{"formula": "ZrSnTe4", "sg": "Imma, No. 74", "case": "neutral vacancy on the Sn sublattice (VSn), 24-site supercell, all Δμ = 0 relative to the elemental phases", "xc": "r²SCAN", "defect formation energy [eV]": 1.94}
{"formula": "InGa6As5Sb2", "sg": "Imm2, No. 44", "case": "neutral vacancy on the As sublattice (VAs) (site 5 of 5), 28-site supercell, all Δμ = 0 relative to the elemental phases", "xc": "AM05", "remark": "doubtful: it includes the strain energy of another functional's geometry", "defect formation energy [eV]": 2.76}
{"formula": "Ta2Pd9Au", "sg": "P4/mmm, No. 123", "case": "neutral vacancy on the Pd sublattice (VPd) (site 4 of 4), 24-site supercell, all Δμ = 0 relative to the elemental phases", "xc": "vdW-DF-C09", "remark": "doubtful: it includes the strain energy of another functional's geometry", "defect formation energy [eV]": 2.49}
{"formula": "B3P2As", "sg": "P3m1, No. 156", "case": "neutral vacancy on the As sublattice (VAs), 24-site supercell, all Δμ = 0 relative to the elemental phases", "xc": "MACE-MPA-0 (machine-learned potential)", "defect formation energy [eV]": 3.29}
{"formula": "Sc5GeSe5", "sg": "P-1, No. 2", "case": "neutral Ge-on-Sc antisite (GeSc) (site 3 of 3), 33-site supercell, all Δμ = 0 relative to the elemental phases", "xc": "PET-OMAD-S (machine-learned potential)", "defect formation energy [eV]": 3.54}
{"formula": "Ca2Zn3GaGe4", "sg": "P-4m2, No. 115", "case": "neutral Zn-on-Ge antisite (ZnGe) (site 3 of 3), 30-site supercell, all Δμ = 0 relative to the elemental phases", "xc": "MACE-MPA-0 (machine-learned potential)", "defect formation energy [eV]": 0.12}
{"formula": "Ga7AlN6P2", "sg": "Cm, No. 8", "case": "neutral vacancy on the N sublattice (VN) (site 2 of 6), 32-site supercell, all Δμ = 0 relative to the elemental phases", "xc": "HSE", "remark": "doubtful: it includes the strain energy of another functional's geometry", "defect formation energy [eV]": 4.26}
{"formula": "Mg2Pb3S3Se2", "sg": "Cm, No. 8", "case": "neutral vacancy on the Pb sublattice (VPb) (site 2 of 3), 30-site supercell, all Δμ = 0 relative to the elemental phases", "xc": "PET-OMat-S (machine-learned potential)", "defect formation energy [eV]": 1.82}
{"formula": "YAgS2", "sg": "Pnma, No. 62", "case": "neutral vacancy on the Y sublattice (VY), 32-site supercell, all Δμ = 0 relative to the elemental phases", "xc": "r²SCAN", "defect formation energy [eV]": 8.63}
{"formula": "Cd7Se6Te", "sg": "R3m", "case": "neutral Cd vacancy (site 5 of 7), 42-atom cell, from the pure elements", "xc": "r²SCAN", "defect formation energy [eV]": 3.83}
{"formula": "In6PAs5", "sg": "R3", "case": "neutral Cu interstitial, 24-atom cell, from the pure elements", "xc": "MACE-MPA-0 (machine-learned potential)", "defect formation energy [eV]": 1.31}
{"formula": "Cd2Zn3S3Se2", "sg": "Cm, No. 8", "case": "neutral vacancy on the S sublattice (VS) (next to 4 Zn), 30-site supercell, all Δμ = 0 relative to the elemental phases", "xc": "r2SCAN+rVV10", "remark": "doubtful: it includes the strain energy of another functional's geometry", "defect formation energy [eV]": 3.97}